| Crystal | Symmetry | Method | Result |
|---|---|---|---|
| Zn2AlPS2 | R3m | DFT-PBE | volume per atom 20.4 Å³/atom |
| skutterudite iridium triantimonide | - | DFT-r2SCAN | max. principal κL (300 K, BTE, r2SCAN) 17.26 W/(m K); phonon mean free path at 50% cumulative lattice thermal conductivity at 300 K (BTE, r2SCAN) 240.4 nm; average LTC at 300 K excluding isotope scattering, from r2SCAN Boltzmann transport calculations 17.44 W/(m K); relative weight of four-phonon processes in the scattering of heat-conducting phonons at 300 K (r2SCAN Boltzmann transport) 3 % |
| CdZnSi2O6 | P2_1/c | DFT-r2SCAN | net spin moment 0.00 Bohr magnetons per atom |
| Sr3Ru(CN)4 | P1 | r2SCAN+rVV10 | ε(0) 16.4 |